Computed values

According to HSE12s, orthorhombic BaCuO2 (barium cuprate) [Cmmm] (under uniaxial strain of -0.8% in the [010] direction) has a calculated energy band gap of 0.00 eV. At the HSE06 level, TlSbTe2 [R3m] shows a calculated energy band gap of 0.61 eV. At the GW (G0W0 from r2SCAN) level, Bi4Te4SeS [P2/m] (-2.25% uniaxial strain along [010], other dimensions held) shows a calculated energy band gap of 0.70 eV. At the PBEsol level, trigonal NiBaO2 [P3121] (uud state) shows a calculated energy band gap of 0.00 eV. At the LDA (VWN) level, orthorhombic SnCd2PbSe4 [Pmmm] shows a calculated energy band gap of 0.00 eV. According to HSE06, trigonal CdYCsCl6 [P312] (using the CsScCdCl6 cell parameters) has a calculated energy band gap of 5.74 eV. According to r2SCAN+rVV10, monoclinic TaAsP [P2/c] has a calculated energy band gap of 0.00 eV. According to HSE06, monoclinic GaBi3S3Te3 [Pm] (+1.2% biaxial strain parallel to (001)) has a calculated energy band gap of 1.08 eV.